DFT results

Q: What does LDA give for a neutral Ti vacancy (site 2 of 2) in BaSrTi2O6 (space group Cm) (30-atom cell, from the pure elements) (remark: doubtful: it includes the strain energy of another functional's geometry)?
A: The formation energy E_f is 15.45 eV.

Task: estimate the SevenNet-0 (machine-learned potential) result for a neutral Zn vacancy (VZn) in B2 AuZn (32-atom supercell, Au-rich conditions).
Answer: formation energy E_f -0.09 eV